[r2SCAN+rVV10] one Rh atom on a perfect GaS monolayer without a substrate, at the saddle point for penetration through the sheet: ΔE_def(sheet) = 2.42 eV